Calculated properties

DFT (PBEsol) gives a substitutional vanadium impurity at the Ta site in Au4 Ta1 (C2/m) (1-in-6 replacement) a substitution energy of -0.26 eV. DFT (r2SCAN) gives the point defect Al_Ge (next to 2 Ge, 5 Hf and 4 Mo) in Ge6 Hf5 Mo5 (P321) (1-in-12 replacement) a lattice constant a of 7.733 Å, a lattice constant c of 5.289 Å, a mean distance from the doped site to its 11 nearest neighbours of 2.807 Å and a change in volume per atom of 0.209 %. hybrid DFT (HSE06) predicts that a (100) slab of F5 Na1 O1 Rb2 Zr1 (I4mm) (12.3 Å thick film) has an ionization potential of 7.30 eV. DFT (r2SCAN) gives Al3 Pt1 Y4 (Pmm2) a lattice constant a of 3.892 Å, a lattice constant b of 4.400 Å and a lattice constant c of 11.30 Å.